optB86b-vdW gives ZrTiMoN3 in P312 a volume of 10.6 Å³/atom.
PET-OMat-S (machine-learned potential) predicts that Sr2GeSe3 in P-3m1 has a volume of 28.6 Å³/atom.
PBEsol predicts that Mo2RuRh3Si2 in I4mm has a volume of 13.3 Å³/atom.
MACE-MPA-0 (machine-learned potential) gives RbK4CuO2Se in P4/mmm a volume of 28.6 Å³/atom.
WC predicts that D022 WNi3 (at 5 GPa) has a volume of 11.4 Å³/atom.
r2SCAN gives Pt2AgZn in Pmm2 a volume of 15.3 Å³/atom.
PET-OMAD-S (machine-learned potential) gives Sc4InN5 in I4/m a volume of 11.4 Å³/atom.
PET-MAD-S 1.6 (machine-learned potential) gives AuAg3 in Pmm2 a volume of 17.6 Å³/atom.